Simulation summary

Formula & Space group & Case & Functional & Result \\
\hline
Ni$_2$NbB$_2$(101) & Pmmn & - & r2SCAN meta-GGA & work function 4.89 eV \\
BiInTe & P21/m & - & r2SCAN+rVV10 & net magnetization 0.00 μB per atom \\
Co$_2$Mn$_3$(20$\bar{2}$5) & R$\bar{3}$m & - & r2SCAN meta-GGA & work function 3.80 eV \\
modified spinel Mg$_2$SiO$_4$ & - & B$_\text{i}$ & r2SCAN meta-GGA & relaxation volume of one B interstitial 20.6 Å^3; net cell magnetic moment change ΔM for one added B atom 1 μB \\
C40 TiSi$_2$(11$\bar{2}$0) & - & - & DFT (PBEsol) & specific surface energy 2.04 J/m2 \\
ZrO2 & Pca21 & Cr on Zr's site & r2SCAN, against HSE06's band edges & donor CTL below the CB minimum 3.97 eV; acceptor level above the VBM 2.08 eV; ionization energy of the deepest defect level, measured from the nearer band edge 2.08 eV \\
Mo$_2$Si & I4/mcm & P$_\text{i}$ & r2SCAN meta-GGA & binding energy of a single interstitial P atom -2.69 eV; relaxation volume of one P interstitial 17.7 Å^3; net cell magnetic moment change ΔM for one added P atom 0.00 μB \\
Bi3AuSe2 & P-3m1 & - & r2SCAN+rVV10 & E$_f$ -0.20 eV atom⁻¹ \\
TaNiO$_4$ & I4$_1$md & v$_\text{O}^{0}$ & r2SCAN+U & vacancy-induced change in total magnetic moment 2 μB \\
Ni$_{47}$NbGe$_{16}$ & I4/mmm & - & r2SCAN meta-GGA & compression modulus 213 GPa \\
TcP$_3$ & Pnma & - & the study of doping limits (r2SCAN+rVV10, against HSE06's band edges) & n-type pinning energy below the CBM -0.42 eV; E$_F$ − E$_V$ at the p-type doping limit -0.65 eV \\
warwickite-type MgGaO$_4$B & - & - & r2SCAN, at 300 K with vibrations & equilibrium volume at room temperature (r2SCAN + phonons) 9.51 Å3/atom \\
InCo$_2$Ge & Fm$\bar{3}$m & - & r2SCAN meta-GGA & compression modulus 150 GPa \\
stephanite (Ag$_5$SbS$_4$) & - & v$_\text{Ag}^{0}$ & r2SCAN+rVV10 & vacancy-induced change in total magnetic moment 0.00 μB \\
ZnCa$_2$F$_6$ & P$\bar{3}$1m & - & r2SCAN+U, scaled to measurement & Mn²⁺ luminescence energy from r2SCAN+U 2.18 eV \\
Zn$_3$RuSc$_2$ & R$\bar{3}$m & - & r2SCAN meta-GGA & shear modulus G 56 GPa; Young's modulus E 145 GPa \\